DFT results

compound  symmetry  system  method  remark  result
tetragonal strontium hafnate  -  Re on the Sr site (ReSr), 1 in 6  DFT (PBEsol)  -  energy of substitution 10.78 eV
HgAsP  P3m1  (11-20) surface, 5.2 Å film  r2SCAN meta-GGA  -  calculated energy gap 1.05 eV
ZnReF6  R-3, #148  -  GAM  -  hole effective mass (harmonic mean over directions) 5.590 m_e; largest on-site spin moment 2.430 μ_B
Pt5Pd4  Immm, #71  (010)-oriented surface, 8.3 Å film  MACE-MPA-0 (machine-learned potential)  -  surface energy γ 1.95 J/m2
monoclinic sodium hexafluoroscandate  -  (001)-oriented surface, 16.2 Å film  HISS  doubtful: it includes the strain energy of another functional's geometry  surface energy γ 0.41 J/m2
Mg4CuIn  C2/c, #15  (001)-oriented surface, 9.9 Å film  GAM  doubtful: it includes the strain energy of another functional's geometry  surface energy γ 1.04 J/m2
NiZnAs  F-43m, #216  Ag on the Ni site (AgNi), 1 in 8  DFT-LDA  -  density of states N(E) averaged over approximately EF ± 0.4 eV 0.353 states/eV per atom
In3Ga3N5As  Cm, #8  -  r2SCAN meta-GGA  -  volume per atom 15.2 Å³/atom
Tl2HgBr4  C2/m, #12  (110)-oriented surface, 8.4 Å film  DFT (PBEsol)  -  conduction band minimum below the vacuum level 3.57 eV
Zr2SnPtSe8  P3m1  neutral Pt-on-Zr antisite (site 1 of 2), 36-atom cell, from the pure elements  MS-PBEl  doubtful: it includes the strain energy of another functional's geometry  E_f 3.67 eV
Rh3Ni4  -  (001) film, about 12 Å thick ({100} on the underlying cubic axes), with Co for the outermost Rh  HISS  -  calculated energy gap 0.00 eV
HfSnS2Te2  P3m1  neutral S vacancy (next to 3 Hf), 24-atom cell  N12  -  density of states N(E) averaged over approximately EF ± 0.4 eV 0.428 states/eV per atom
K4AuCuAsP  Cm, #8  -  DFT (PBEsol)  -  calculated energy gap 1.00 eV
NaAlSi  P4/nmm, #129  neutral Al antisite on the Na site (AlNa), 24-atom cell  r2SCAN meta-GGA  -  density of states N(E) averaged over approximately EF ± 0.4 eV 0.175 states/eV per atom
YAuO  P4/nmm, #129  (100)-oriented surface, 5.7 Å film  r2SCAN meta-GGA  -  mean nearest-neighbor separation 2.402 Å; distance between the top and bottom atomic planes of the slab 3.905 Å; minimum nearest-neighbour distance 2.155 Å
Al4P3As  Pmm2, #25  neutral Al vacancy (VAl) (next to 4 P), 32-atom cell  rVV10  doubtful: the moment doesn't fit the electron count, so bands are partly filled on this k-mesh  net spin magnetization integrated over the cell 2.898 μ_B; largest on-site spin moment 0.269 μ_B